{"formula": "Ti4C3N", "sg": "R-3m", "case": "-1.5% isotropic strain within the (0001) plane", "xc": "GFN1-xTB (tight binding)", "average volume per atom [Å³ per atom]": 9.5}
{"formula": "ordered In0.25Ga0.25Al0.5Sb", "sg": "P-42m", "xc": "MACE-MPA-0+D3(BJ) (machine-learned potential)", "average volume per atom [Å³ per atom]": 30.2}